Calculated properties

Crystal & Symmetry & Functional & Result \\
\hline
orthorhombic Y5Zr & Amm2, orthorhombic & DFT-r2SCAN & site moments (Zr) 0.14 μB \\
monoclinic CoGaSc4 & C2/c, monoclinic & DFT-r2SCAN & site moments (Co) -0.52 μB \\
monoclinic FeV10 & C2/m, monoclinic & DFT-r2SCAN & site moments (Fe) -1.57 μB \\
cubic Al16Ir7Sc6 & Fm-3m, cubic & DFT-r2SCAN & site moments (Sc) 0.07 μB \\